Simulation summary

Compound, Space group, Case, Theory, Remark, Result
Nb₅Ge(010) slab, Cmmm, -, r²SCAN, -, surface energy 1.85 J/m²
PbLa₂Se₄, I4̄2d, -, r2SCAN+rVV10, -, E_form -1.87 eV/atom
InGeSe, R3̄m, -, HSE, -, theoretical band gap 0.57 eV
hexagonal PtSn(213̄0) slab, -, -, r²SCAN, -, surface energy 1.12 J/m²
Gd3CuO6, P-1, temperature: 300, Boltzmann equation in r2SCAN+U, without scattering by spins, "average κ_lat (r2SCAN+U, 300 K) 3.70 W m⁻¹ K⁻¹; minimum over directions of the lattice thermal conductivity κl at 300 K from Boltzmann transport using r2SCAN with a Hubbard U correction 3.23 W m⁻¹ K⁻¹; r2SCAN+U Boltzmann-transport phonon thermal conductivity anisotropy factor (highest/lowest direction) at T = 300 K 1.27"
In₃Te₂Se₂, C2/m, "wavelength: 633, thickness: 10", r2SCAN+rVV10, -, lowest plasma energy Ep over electric-field directions 2.53 eV; second-largest principal plasma energy ħω_p as a fraction of the largest 0.97; optical reflectivity at a wavelength of 633 nm 33 %; −ε′/ε″ (633 nm) 0.00; lightness in CIE L*a*b* colour space 64; a* (redness/greenness) 3
ScPtSn, P6̄2c, -, r²SCAN, -, average interband ε2 from 800 to 2500 nm 21.5; ⟨σ_abs⟩/V over the 700–1350 nm band for a small sphere in H₂O 3.26 μm² per μm³; ⟨σ_abs⟩/V over the 400–700 nm band for a small sphere in H₂O 11.6 μm² per μm³
ordered Mg₀.₂₅Cd₀.₂₅Zn₀.₅Se, I4̄, -, r2SCAN+rVV10, -, shear modulus G 21 GPa; Young's modulus of elasticity 57 GPa
Tm₃Au₃Sb₄(411) slab, I4̄3d, -, r²SCAN, may be polar, surface energy 0.94 J/m²
YPd2B2C, I4/mmm, (213) surface, r²SCAN, -, WF 3.80 eV
AlSe (aluminium monoselenide), R3m, -, r2SCAN+D4, -, E_form -0.82 eV/atom
Zr₃ON, C2/m, spin-orbit: if heavy, r²SCAN, -, "Allen-Dynes logarithmic average frequency ωln (r2SCAN, any SOC correction included) 19.2 meV; clean-limit London penetration depth (r2SCAN, with any spin-orbit correction) 75 nm; ξ_clean (r²SCAN, incl. spin-orbit coupling correction, if any) 70 nm; r2SCAN Fermi-surface spread of the superconducting gap Δk, including any spin-orbit correction 31 %; λ × mean-squared phonon energy from r2SCAN (SOC correction included, if any) 522 meV²"